Computed values

tungsten sulfide selenide (P-3m1, trigonal) was studied in r²SCAN+rVV10, where its G-modulus equals 40 GPa and its tensile modulus equals 98 GPa.

Within r2SCAN, Sc2SiTe (P63/mmc, hexagonal) is found to have a G-modulus of 45 GPa and a tensile modulus of 113 GPa.

Ti3VC4 (Cmmm, orthorhombic) was studied in PBEsol, where its G-modulus equals 206 GPa and its tensile modulus equals 498 GPa.

Within r²SCAN+rVV10, Cs2LiRuI6 (P-3m1, trigonal) is found to have a G-modulus of 6 GPa and a tensile modulus of 16 GPa.

Within r2SCAN, Pd4Se (P-421c) is found to have a G-modulus of 39 GPa and a tensile modulus of 108 GPa.

La4BiTe3 (I4/mmm) was studied in r2SCAN, where its G-modulus equals 27 GPa and its tensile modulus equals 71 GPa.

Within r2SCAN, AgAuTe4 (P2/c) is found to have a G-modulus of 18 GPa and a tensile modulus of 46 GPa.

Within r2SCAN, AgMg2AlS4 (I-42m) is found to have a G-modulus of 21 GPa and a tensile modulus of 58 GPa.

Cd2OS (Pna21, orthorhombic) was studied in r²SCAN+rVV10, where its G-modulus equals 15 GPa and its tensile modulus equals 43 GPa.

Within r2SCAN, YZrGa3 (Cmmm) is found to have a G-modulus of 46 GPa and a tensile modulus of 117 GPa.

LiSc3Pt4 (P4/mmm, tetragonal) was studied in r²SCAN+rVV10, where its G-modulus equals 55 GPa and its tensile modulus equals 147 GPa.

Nb4AlSnC2 (P-6m2) was studied in r2SCAN, where its G-modulus equals 101 GPa and its tensile modulus equals 254 GPa.

Within r2SCAN, TiFe14Ge (Cmmm, orthorhombic) is found to have a G-modulus of 73 GPa and a tensile modulus of 190 GPa.

Within r²SCAN+rVV10, cubic double perovskite Ba2CaMoO6 is found to have a G-modulus of 72 GPa and a tensile modulus of 181 GPa.

Pd5Cu2Au5 (C2/m, monoclinic) was studied in r2SCAN, where its G-modulus equals 43 GPa and its tensile modulus equals 119 GPa.

CrSI (Pmmn, orthorhombic) was studied in r2SCAN, where its G-modulus equals 16 GPa and its tensile modulus equals 39 GPa.

Within r2SCAN, 4H-barium ruthenium trioxide is found to have a G-modulus of 61 GPa and a tensile modulus of 155 GPa.

Ni7Zn2Ga3 (Fmmm, orthorhombic) was studied in r2SCAN, where its G-modulus equals 73 GPa and its tensile modulus equals 193 GPa.

Within r2SCAN, WNiP (P-62m, hexagonal) is found to have a G-modulus of 93 GPa and a tensile modulus of 250 GPa.

Within LDA, C14 TaCr2 is found to have a G-modulus of 85 GPa and a tensile modulus of 231 GPa.

Within r²SCAN+rVV10, Ga2Si2O7 (C2/c, monoclinic) is found to have a G-modulus of 72 GPa and a tensile modulus of 183 GPa.

ScTi15N8 (Imm2, orthorhombic) was studied in r2SCAN, where its G-modulus equals 127 GPa and its tensile modulus equals 317 GPa.

CuGeAs2 (I-42d, tetragonal) was studied in r²SCAN+rVV10, where its G-modulus equals 19 GPa and its tensile modulus equals 52 GPa.

Within PBEsol, LiSrHf7O16 (P1, triclinic) is found to have a G-modulus of 75 GPa and a tensile modulus of 195 GPa.